DFT results

Task: estimate the WC result for Ti2WSi6 (C222).
Answer: energy of formation -0.58 eV/atom

Q: What does r2SCAN+D4 give for C2BiO3 (C2/m) (remark: doubtful: it includes the strain energy of another functional's geometry)?
A: The energy of formation is -0.93 eV/atom.

Task: estimate the PBEsol result for Ca2Sn2GeP (P4mm).
Answer: energy of formation -0.55 eV/atom

Task: estimate the SevenNet-l3i5 (machine-learned potential) result for ZrRuPtZn (#47).
Answer: energy of formation -0.65 eV/atom